First-principles data

| Formula | Case | Method | Remark | Result |
|---|---|---|---|---|
| bare tungsten(110) | methoxo(methyl)bis(methylcyclopentadienyl)hafnium adsorbed on a full inhibitor layer of pyridine (bound by pyridine → C5H4N* + ½ H2; 4.7 per nm²), less one molecule per cell,, slab cell with a surface area of 1.48 nm² | rev-vdW-DF2//r²SCAN+rVV10 | not checked against measurements; the reference layer relaxed to a lower form | molecular adsorption energy (negative if bound) -0.87 eV |
| amorphous oxide of Ga and Zn in the atomic ratio 1:1 | Zn atom (bonded to 5 O; 3.99 Å from the defect) at an O vacancy holding one H (charge -1; as H on metal; the missing O was bonded to 2 Ga and 2 Zn; nearest metals Ga at 1.3 Å, Zn at 1.8 Å, Zn at 2.1 Å, Zn at 3.2 Å and Zn at 3.4 Å) | LAK on r²SCAN geometries | such values missed their lab check; a learned potential made the glass; metals trap two of the electrons, and in HSE06 such forms are almost never as stable as charge +1 | quadrupole coupling C_Q of ⁶⁷Zn 15.9 MHz |
| initially bare wurtzite ZnO(10$\bar{1}$0) with 3.0 × 10¹⁴ O cm⁻² each replaced by 2 Br | reaction O(surface) + 2 HBr(g) → 2 Br(surface) + H2O(g), A = 1.34 nm² per surface cell | RPBE//r²SCAN+rVV10 | not checked against measurements; a rebuilt layer, which a real surface needn't reach | mean reaction energy (from zero up to this coverage) -2.00 eV; mean reaction energy (from 1.5 per nm² up to this coverage) -1.95 eV |
| fluorinated monoclinic HfO$_2$($\bar{1}$11) surface (18.3 F/nm²) | surface Hf atom (bonded to 4 F and 4 O; 2.3 Å below the adsorbate-free surface's top heavy atom) beside intact adsorbed MoO2Cl2, areal coverage of 0.76 per square nanometer | r²SCAN on r²SCAN+rVV10 geometries | the surface is metastable, as it has a lower form; a bond of the surface opens | Bader charge of Hf (ground state) 2.74 e; Bader charge of Hf (with the core hole, counting its charge) 2.92 e |